DFT results

When a C atom (in C5H7O2; bonded to 3 H and C; one of 2 alike) of reacted acetylacetone (enol) (split into C5H7O2 (on Hf) and H (on O)) on bare monoclinic HfO2(-111) (coverage 0.76 per nm²) is calculated with HSE06 ΔSCF on r²SCAN+rVV10 geometries (remark: its lab check passed, but had no case like this; other products may be lower), the C 1s XPS binding energy referred to the vacuum level of the surface before adsorption and calibrated to a single measured peak is 290.30 eV.

We ran r²SCAN ΔSCF on r²SCAN+rVV10 geometries on a C atom (in C5H13AlO; bonded to 3 H and Al; one of 2 alike) of reacted AlMe2(OiPr) (turned into C5H13AlFO (with F from the slab, on Si)) on F–Si(100)(2×1) with one Si–F bond per dimer atom (adsorption density 0.85 nm⁻²) (remark: its lab check passed, but had no case like this; other products may be lower) and found that its C 1s XPS binding energy referred to the vacuum level of the surface before adsorption and calibrated to a single measured peak is 288.87 eV.

When a C atom (bonded to 3 H and Al) of intact adsorbed AlMeCl2 on am-SiO₂ with a surface OH concentration of 4.1 per nm² (adsorption density 0.69 nm⁻²) is calculated with r²SCAN ΔSCF on r²SCAN+rVV10 geometries (remark: its lab check passed, but had no case like this; one small patch, and a learned potential made the glass; the surface is metastable, as it has a lower form), the C 1s XPS binding energy referred to the vacuum level of the surface before adsorption and calibrated to a single measured peak is 289.05 eV.

We ran HSE06 ΔSCF on r²SCAN+rVV10 geometries on a C atom (bonded to 3 H and C; one of 4 alike) of gaseous bis(1-dimethylamino-2-methyl-2-propoxo)tin (Sn(dmamp)2) (in the isolated-molecule limit) and found that its C 1s binding energy (referenced to the vacuum level, calibrated to one measured line) is 289.73 eV and its C 1s chemical shift referenced to the carbon atom bonded to 4 H in the free CH₄ molecule is -1.11 eV.

We ran PBEsol ΔSCF on r²SCAN+rVV10 geometries on a C atom (in C6H15InN; bonded to 3 H and N; one of 2 alike) of reacted (3-dimethylaminopropyl)dimethylindium (split into C6H15InN (on O) and CH3 (on In)) on bare, unpassivated amorphous InGaZnO₄ (adsorption density 0.86 nm⁻²) (remark: its lab check passed, but had no case like this; one small patch, and a learned potential made the glass; other products may be lower) and found that its C 1s XPS binding energy referred to the vacuum level of the surface before adsorption and calibrated to a single measured peak is 291.56 eV.

When a C atom (in CH3O3S; bonded to 3 H and S) of reacted MeSO3H (split into CH3O3S (on Mo) and H (on O)) on Mo(110) slab with a p(2×1) array of O adatoms in threefold-coordinated hollows (½ monolayer) (adsorption density 0.89 nm⁻²) is calculated with PBEsol ΔSCF on r²SCAN+rVV10 geometries (remark: its lab check passed, but had no case like this; other products may be lower; the hole is probably overscreened in this small cell), the C 1s BE (vs. EF, one-point calibration to experiment) is 286.13 eV.

When a C atom (bonded to 2 H, O and C) of intact adsorbed EtOH on adsorbate-free W(110) (adsorption density 0.88 nm⁻²) is calculated with RPBE ΔSCF on r²SCAN+rVV10 geometries (remark: its lab check passed, but had no case like this), the C 1s BE (vs. EF, one-point calibration to experiment) is 286.73 eV.

When a C atom (in C2H5Al; bonded to 3 H and C) of the adsorbed product of the step O-H* + O-AlEt2* → (O)2AlEt* + C2H6 (earlier: AlEt3 monomer binds at O-H and loses Et as C2H6) on hydroxylated (0001) surface of α-Al₂O₃ with a bridging OH density of 15.3 nm⁻² (adsorption density 0.73 nm⁻²) is calculated with PBEsol ΔSCF on r²SCAN+rVV10 geometries (remark: its lab check passed, but had no case like this; the product may have lower forms), the C 1s XPS binding energy referred to the vacuum level of the surface before adsorption and calibrated to a single measured peak is 289.28 eV.

We ran PBEsol ΔSCF on r²SCAN+rVV10 geometries on a C atom (bonded to H and 2 C, and to Rh of the surface; C-C 1.44 to 1.46 Å, C-surface Rh 2.20 Å) of intact adsorbed Ru(EtCp)2 on adsorbate-free Rh(111) (adsorption density 1.01 nm⁻²) (remark: its lab check passed, but had no case like this; partly dissociated, with a bond stretched by over 18%) and found that its C 1s BE (vs. EF, one-point calibration to experiment) is 284.14 eV.

When a C atom (bonded to N and 3 C) of intact adsorbed tBuNH2 on bare, unpassivated (110) RuAl (adsorption density 1.00 nm⁻²) is calculated with r²SCAN ΔSCF on r²SCAN+rVV10 geometries (remark: its lab check passed, but had no case like this; the hole is probably overscreened in this small cell), the C 1s BE (vs. EF, one-point calibration to experiment) is 286.55 eV.

We ran RPBE ΔSCF on r²SCAN+rVV10 geometries on a C atom (in C2H5; bonded to 3 H and C; one of 2 alike) of reacted GaEt3 (split into C2H5Ga (on Ru) and 2 × C2H5 (on Ru)) on bare Ru(0001) (coverage 0.99 per nm²) (remark: its lab check passed, but had no case like this; other products may be lower) and found that its C 1s BE (vs. EF, one-point calibration to experiment) is 284.69 eV.

We ran RPBE ΔSCF on r²SCAN+rVV10 geometries on a C atom (bonded to 3 H and C) of gaseous ethoxytrimethylsilane (SiMe3(OEt)) (in the isolated-molecule limit) and found that its C 1s binding energy (referenced to the vacuum level, calibrated to one measured line) is 290.47 eV and its C 1s chemical shift referenced to the carbon atom bonded to 4 H in the free CH₄ molecule is -0.37 eV.

We ran PBEsol ΔSCF on r²SCAN+rVV10 geometries on a C atom (in C2H5S; bonded to 2 H, C and S) of reacted EtSH (split into C2H5S (on Si) and H (on Si)) on pristine (010) facet of Pnma NiSi (smallest lattice constant b) (adsorption density 0.89 nm⁻²) (remark: its lab check passed, but had no case like this; the thin slab distorts; the surface is metastable, as it has a lower form; other products may be lower) and found that its C 1s BE (vs. EF, one-point calibration to experiment) is 284.97 eV.

When a C atom (in C7H11HfN; bonded to H, 2 C and Hf; one of 5 alike) of the adsorbed product of the step O-H* + O-Hf(C5H5)(NMe2)2* → (O)2Hf(C5H5)(NMe2)* + HNMe2 (earlier: HfCp(NMe2)3 binds at O-H and loses NMe2 as HNMe2) on hydroxylated monoclinic ZrO₂(-111) surface (4.5 bridging OH/nm²) (adsorption density 0.75 nm⁻²) is calculated with HSE06 ΔSCF on r²SCAN+rVV10 geometries (remark: its lab check passed, but had no case like this; the product may have lower forms), the C 1s XPS binding energy referred to the vacuum level of the surface before adsorption and calibrated to a single measured peak is 289.60 eV.

We ran r²SCAN ΔSCF on r²SCAN+rVV10 geometries on a C atom (bonded to 2 H and C; one of 2 alike) of gaseous ethylene (C2H4) (in the isolated-molecule limit) and found that its C 1s binding energy (referenced to the vacuum level, calibrated to one measured line) is 290.83 eV, its C 1s chemical shift referenced to the carbon atom bonded to 4 H in the free CH₄ molecule is -0.01 eV, its C 1s BE shift, initial-state part (reference: C bonded to 4 H in gas-phase CH₄) is 0.60 eV and its C 1s BE shift due to final-state effects, referenced to C with 4 bonded H neighbors in CH₄ vapor is -0.61 eV.

We ran RPBE ΔSCF on r²SCAN+rVV10 geometries on a C atom (bonded to 3 H and C) of intact adsorbed acetic acid on adsorbate-free Al(111) (adsorption density 0.91 nm⁻²) (remark: its lab check passed, but had no case like this) and found that its C 1s BE (vs. EF, one-point calibration to experiment) is 285.13 eV.